surface-aminated monoclinic HfO2(001) with 3.8 × 10¹⁴ bridging NH2/cm² and 3.8 × 10¹⁴ bridging OH/cm², after adsorption of 5.7 × 10¹⁴ HF/cm², simulation cell with a 1.05 nm² cross-section parallel to the surface; r2SCAN+rVV10 (remark: a rebuilt layer, which a real surface needn't reach; the starting surface has a lower form); highest occupied energy level of the slab with respect to vacuum: -4.94 eV; LUMO energy of the slab with respect to the vacuum level: -0.85 eV